Crystal & Symmetry & Case & Method & Remark & Result \\
\hline
SrMgPdGe2 (100) surface & #119 & d_slab = 8.6 Å & HSE12s & doubtful & D(E) averaged from about 0.2 eV below to about 0.2 eV above EF 0.394 states/eV per atom \\
Ra2Si (111) surface & #225 & d_slab = 9.3 Å & HSE12s & - & D(E) averaged from about 0.2 eV below to about 0.2 eV above EF 0.530 states/eV per atom \\
Pd8SbTe2 (100) surface & #12 & d_slab = 21.4 Å & optPBE-vdW & - & D(E) averaged from about 0.2 eV below to about 0.2 eV above EF 0.452 states/eV per atom \\
Mg2Ir2Al & Immm & (100) surface, 5.8 Å film & optPBE-vdW & - & D(E) averaged from about 0.2 eV below to about 0.2 eV above EF 0.846 states/eV per atom \\
Pd2AgGa (110) surface & #123 & d_slab = 4.1 Å & LDA & doubtful & D(E) averaged from about 0.2 eV below to about 0.2 eV above EF 0.484 states/eV per atom \\
LaPd2Ga (11-20) surface & #166 & d_slab = 4.4 Å & HSE06 & - & D(E) averaged from about 0.2 eV below to about 0.2 eV above EF 0.308 states/eV per atom \\
Ir2CoGe4 & - & thin film exposing the (110) face, ~10 Å thick, indexed on the ordered crystal's axes & HSEsol & - & D(E) averaged from about 0.2 eV below to about 0.2 eV above EF 0.383 states/eV per atom \\
IrNi3Se8 & P-3m1 & sheet, 1 layer & vdW-DF-cx & - & D(E) averaged from about 0.2 eV below to about 0.2 eV above EF 0.555 states/eV per atom \\
Au2SnBi (11-20) surface & #187 & d_slab = 8.9 Å & r2SCAN & - & D(E) averaged from about 0.2 eV below to about 0.2 eV above EF 0.412 states/eV per atom \\
Sc2SnO2 & I4/mmm & - & SG4 & - & D(E) averaged from about 0.2 eV below to about 0.2 eV above EF 0.201 states/eV per atom \\
PdAu3In & #63 & - & optPBE-vdW & - & D(E) averaged from about 0.2 eV below to about 0.2 eV above EF 0.311 states/eV per atom \\
CaZr5N6 (010) surface & #12 & d_slab = 14.6 Å & HSE06 & - & D(E) averaged from about 0.2 eV below to about 0.2 eV above EF 0.259 states/eV per atom \\
SrCuNiP2 (100) surface & #119 & d_slab = 6.0 Å & rMS-RPBEl & doubtful & D(E) averaged from about 0.2 eV below to about 0.2 eV above EF 0.503 states/eV per atom \\
NiCu & - & (001) film, about 12 Å thick, with Ru for the outermost Cu & PBEsol & - & D(E) averaged from about 0.2 eV below to about 0.2 eV above EF 1.110 states/eV per atom; spin polarisation near the Fermi level -36.04 %; highest spin magnetic moment among all atomic sites 1.572 μ_B \\
Sb4SeTe5 & #44 & - & PBEsol & - & D(E) averaged from about 0.2 eV below to about 0.2 eV above EF 0.638 states/eV per atom \\
WSnS2Te2 & Cm & sheet, 1 layer & optB88-vdW & - & D(E) averaged from about 0.2 eV below to about 0.2 eV above EF 0.397 states/eV per atom \\
TiMnRuSn & F-43m & - & PBEsol+SOC & - & D(E) averaged from about 0.2 eV below to about 0.2 eV above EF 0.742 states/eV per atom; highest spin magnetic moment among all atomic sites 1.092 μ_B; maximum magnitude of the site-projected orbital moment 0.050 μ_B \\
LaAuAgGe2 & I-4m2 & (100) surface, 4.4 Å film & r2SCAN & - & D(E) averaged from about 0.2 eV below to about 0.2 eV above EF 0.372 states/eV per atom \\
Ag4Zn2Ga5 (001) surface & #12 & d_slab = 12.6 Å & r2SCAN+SOC & doubtful & D(E) averaged from about 0.2 eV below to about 0.2 eV above EF 0.263 states/eV per atom \\
TaZn3 & P63/mmc & (0001) surface, 20.0 Å film & r2SCAN+SOC & doubtful & D(E) averaged from about 0.2 eV below to about 0.2 eV above EF 0.475 states/eV per atom \\
Zr4AuGe (101) surface & #124 & d_slab = 4.2 Å & LDA & - & D(E) averaged from about 0.2 eV below to about 0.2 eV above EF 1.204 states/eV per atom \\
Sn3Se4 & #166 & - & rVV10 & - & D(E) averaged from about 0.2 eV below to about 0.2 eV above EF 0.584 states/eV per atom \\
HfCoSi & #139 & - & mBEEF & - & D(E) averaged from about 0.2 eV below to about 0.2 eV above EF 0.561 states/eV per atom \\
La2Pt3NiIn2 & #156 & - & r2SCAN+rVV10 & - & D(E) averaged from about 0.2 eV below to about 0.2 eV above EF 0.491 states/eV per atom \\